{"compound": "wurtzite AlN", "space_group": "P63mc", "system": "Y on Al's site next to a vacancy of N, charge -1, spin 1, about Cs symmetry, nucleus: N with 4 Al at 1.88 to 1.91 Å, 4.2 Å from the atom with the most spin, mean of 2 alike", "method": "PBEsol on HSE06 geometries", "remark": "the ground state is unsure", "¹⁴N isotropic hyperfine coupling constant [MHz]": 6.30, "dipolar hyperfine coupling T of ¹⁴N (A∥ = A_iso + 2T) [MHz]": 0.78, "¹⁴N nuclear quadrupole coupling constant [MHz]": 0.11, "Voronoi spin population of the atom [electrons]": 0.034}
{"compound": "alpha-GaN", "system": "substitutional K impurity at the Ga site (K_Ga), charge 0, spin 1, about Cs symmetry, nucleus: N with 4 Ga at 1.92 to 1.96 Å, 2.84 Å from the atom with the most spin, mean of 2 alike", "method": "r2SCAN on HSE06 geometries", "remark": "in a test radical the isotropic part was over 25% off the all-electron value", "¹⁴N isotropic hyperfine coupling constant [MHz]": 2.41, "dipolar hyperfine coupling T of ¹⁴N (A∥ = A_iso + 2T) [MHz]": 1.35}
{"compound": "hexagonal BN", "system": "Be-Be pair (Be_B–Be_B), at the measured lattice, charge -1, spin 1/2, about C2 symmetry, nucleus: N with 3 B at 1.43 to 1.47 Å, 2.44 Å from the atom with the most spin, mean of 2 alike", "method": "DD-PBE0 on HSE06 geometries", "¹⁴N isotropic hyperfine coupling constant [MHz]": 3.28, "dipolar hyperfine coupling T of ¹⁴N (A∥ = A_iso + 2T) [MHz]": 1.94, "Voronoi spin population of the atom [electrons]": 0.033}
{"compound": "zircon-type HfO4Si", "system": "F-N pair (F_O–N_O), charge -1, spin 1/2, about Cs symmetry, nucleus: N with 1 Si at 1.63 Å and 2 Hf at 2.06 to 2.08 Å, part of the defect, 1.63 Å from the atom with the most spin", "method": "HSE06", "remark": "this charge is never the stable one", "¹⁴N isotropic hyperfine coupling constant [MHz]": 21.0, "dipolar hyperfine coupling T of ¹⁴N (A∥ = A_iso + 2T) [MHz]": 3.79, "¹⁴N nuclear quadrupole coupling constant [MHz]": 0.53, "EFG asymmetry parameter η": 0.70, "Voronoi spin population of the atom [electrons]": 0.066, "net s-electron spin within the atom's projector augmented-wave sphere [electrons]": 0.007}
{"compound": "sinoite (N2OSi2)", "system": "N-N pair (N_O–N_O), charge -1, spin 1/2, about Cs symmetry, nucleus: N with 2 Si at 1.62 Å, part of the defect, 4.02 Å from the atom with the most spin", "method": "r2SCAN on HSE06 geometries", "remark": "this charge is never the stable one; in a test radical the isotropic part was over 25% off the all-electron value", "¹⁴N isotropic hyperfine coupling constant [MHz]": 4.19, "dipolar hyperfine coupling T of ¹⁴N (A∥ = A_iso + 2T) [MHz]": 1.35}
{"compound": "beta-Si3N4", "space_group": "P63/m", "system": "Al on Si's site next to Al on Si's site, charge -1, spin 1/2, about Cs symmetry, nucleus: N with 1 Si at 1.73 Å and 2 Al at 1.87 Å, with the most spin", "method": "r2SCAN on HSE06 geometries", "remark": "in a test radical the isotropic part was over 25% off the all-electron value", "¹⁴N isotropic hyperfine coupling constant [MHz]": 43.3, "dipolar hyperfine coupling T of ¹⁴N (A∥ = A_iso + 2T) [MHz]": 35.0}